Simulation summary

AlMnCr₂ (Immm); r2SCAN+SOC; MAE per unit volume 0.082 MJ/m³; magnetic anisotropy energy (MAE) 0.0094 meV per magnetic atom
IrCo₄Sc₅ (P4/mmm); r2SCAN+SOC; MAE per unit volume -0.038 MJ/m³; magnetic anisotropy energy (MAE) -0.0094 meV per magnetic atom
FePt5Cu2 (I4/mmm); r2SCAN+SOC; MAE per unit volume -0.16 MJ/m³; magnetic anisotropy energy (MAE) -0.11 meV per magnetic atom
FeZr₂P (Amm2); r2SCAN+SOC; MAE per unit volume 0.041 MJ/m³; magnetic anisotropy energy (MAE) 0.017 meV per magnetic atom
VTiSb (I4/mmm); r2SCAN+SOC; MAE per unit volume -0.0040 MJ/m³; magnetic anisotropy energy (MAE) -0.0013 meV per magnetic atom
IrFeSe₄ (P2₁/c); r2SCAN+SOC; MAE per unit volume 0.36 MJ/m³; magnetic anisotropy energy (MAE) 0.25 meV per magnetic atom
ZrTiBr6 (P-1); r2SCAN+SOC; MAE per unit volume 0.055 MJ/m³; magnetic anisotropy energy (MAE) 0.084 meV per magnetic atom
Au₂Pd₆Ni (C2/m); r2SCAN+SOC; MAE per unit volume 0.22 MJ/m³; magnetic anisotropy energy (MAE) 0.18 meV per magnetic atom; anisotropy field 2.5 T; magnetic hardness parameter κ 2.36; theoretical maximum energy product 10 kJ/m³
SnCoY (Pnma); r2SCAN+SOC; MAE per unit volume 0.068 MJ/m³; magnetic anisotropy energy (MAE) 0.027 meV per magnetic atom
Rh₆RuNi (P4/mmm); r2SCAN+SOC; MAE per unit volume 0.27 MJ/m³; magnetic anisotropy energy (MAE) 0.18 meV per magnetic atom
V5Co (Cmmm); r2SCAN+SOC; MAE per unit volume 0.050 MJ/m³; magnetic anisotropy energy (MAE) 0.024 meV per magnetic atom
Co₁₂Ti₂P₇ (P6̄); r2SCAN+SOC; MAE per unit volume 0.50 MJ/m³; magnetic anisotropy energy (MAE) 0.24 meV per magnetic atom; anisotropy field 3.4 T; magnetic hardness parameter κ 2.13; theoretical maximum energy product 28 kJ/m³
FeMn (Pmmn); r2SCAN+SOC; MAE per unit volume 0.054 MJ/m³; magnetic anisotropy energy (MAE) 0.0042 meV per magnetic atom
Fe2NiGaN (P4/mmm); r2SCAN+SOC; MAE per unit volume 0.70 MJ/m³; magnetic anisotropy energy (MAE) 0.12 meV per magnetic atom
RhFeGe (P4/nmm); r2SCAN+SOC; MAE per unit volume -0.20 MJ/m³; magnetic anisotropy energy (MAE) -0.052 meV per magnetic atom
Fe2CoSi (Immm); r2SCAN+SOC; MAE per unit volume 0.48 MJ/m³; magnetic anisotropy energy (MAE) 0.044 meV per magnetic atom; anisotropy field 0.73 T; magnetic hardness parameter κ 0.47; theoretical maximum energy product 533 kJ/m³
Rh₃NiY₂ (P6₃/mmc); r2SCAN+SOC; MAE per unit volume -0.39 MJ/m³; magnetic anisotropy energy (MAE) -0.25 meV per magnetic atom
Sn₃Co₂ (P6₃/mmc); r2SCAN+SOC; MAE per unit volume -2.26 MJ/m³; magnetic anisotropy energy (MAE) -0.66 meV per magnetic atom
CoCu (P3m1); r2SCAN+SOC; MAE per unit volume -0.0020 MJ/m³; magnetic anisotropy energy (MAE) -0.0003 meV per magnetic atom
Pt₂RhNi₉ (P4/mmm); r2SCAN+SOC; MAE per unit volume 1.00 MJ/m³; magnetic anisotropy energy (MAE) 0.088 meV per magnetic atom; anisotropy field 3.3 T; magnetic hardness parameter κ 1.45; theoretical maximum energy product 118 kJ/m³
InCu₂GdO₄ (P3̄m1); r2SCAN+SOC; MAE per unit volume 0.19 MJ/m³; magnetic anisotropy energy (MAE) 0.14 meV per magnetic atom
VZrSi (P4/nmm); r2SCAN+SOC; MAE per unit volume -0.013 MJ/m³; magnetic anisotropy energy (MAE) -0.0039 meV per magnetic atom
Au₃CoLa₄ (P4/mmm); r2SCAN+SOC; MAE per unit volume 0.38 MJ/m³; magnetic anisotropy energy (MAE) 0.50 meV per magnetic atom
Ti2FePt (P4/mmm); r2SCAN+SOC; MAE per unit volume -0.071 MJ/m³; magnetic anisotropy energy (MAE) -0.026 meV per magnetic atom
Fe2ZrIn (Pmma); r2SCAN+SOC; MAE per unit volume 0.16 MJ/m³; magnetic anisotropy energy (MAE) 0.033 meV per magnetic atom
ZnEuAsF (P4/nmm); r2SCAN+SOC; MAE per unit volume 0.12 MJ/m³; magnetic anisotropy energy (MAE) 0.057 meV per magnetic atom
C₄H₁₈Cl₃GdN₆O₈ (C2/c); r2SCAN+SOC; MAE per unit volume 0.016 MJ/m³; magnetic anisotropy energy (MAE) 0.042 meV per magnetic atom
AlFe₆Ge (P4/mmm); r2SCAN+SOC; MAE per unit volume 2.32 MJ/m³; magnetic anisotropy energy (MAE) 0.23 meV per magnetic atom; anisotropy field 3.2 T; magnetic hardness parameter κ 0.94; theoretical maximum energy product 652 kJ/m³
Ti₃CoCu₂S₈ (R3̄m); r2SCAN+SOC; MAE per unit volume -0.086 MJ/m³; magnetic anisotropy energy (MAE) -0.13 meV per magnetic atom
Ni₁₂Fe₃Ge (P4/mmm); r2SCAN+SOC; MAE per unit volume -0.092 MJ/m³; magnetic anisotropy energy (MAE) -0.0072 meV per magnetic atom
Ru₅CoMn₆ (Immm); r2SCAN+SOC; MAE per unit volume 0.092 MJ/m³; magnetic anisotropy energy (MAE) 0.013 meV per magnetic atom
VCo9Al2 (P4/mmm); r2SCAN+SOC; MAE per unit volume 0.36 MJ/m³; magnetic anisotropy energy (MAE) 0.030 meV per magnetic atom; anisotropy field 0.92 T; magnetic hardness parameter κ 0.69; theoretical maximum energy product 188 kJ/m³